Simulation summary

Within r2SCAN+rVV10, orthorhombic Ca3GeSe4 (space group Pmm2) is found to have a splitting of the top two valence bands of 1.46 eV. tavorite-type lithium iron fluorosulfate was studied in r2SCAN+U, where its electron DOS effective mass equals 28 m_e, its effective density of states in the conduction band at 300 K equals 3.8e+21 per cm³, its spacing of the two lowest conduction bands in the spin channel of the CBM equals 0.19 eV, its m*_DOS,h equals 25 m_e, its N_v at 300 K equals 3.1e+21 per cm³ and its energy offset ΔE to the next same-spin valence band equals 0.05 eV. Within r²SCAN, orthorhombic Al5P3Se3 (space group Pmm2) is found to have a ΔE_f of -0.86 eV per atom. Within r²SCAN, orthorhombic CuCoPdS4 (space group Imma) is found to have a Co–S nearest-neighbor distance of 2.26 angstrom, a Cu–S nearest-neighbor distance of 2.27 angstrom and a Pd–S nearest-neighbor distance of 2.38 angstrom.